{"formula": "monoclinic Zr6P2N", "sg": "#12", "xc": "DFT (r2SCAN)", "volume [Å³ per atom]": 17.9}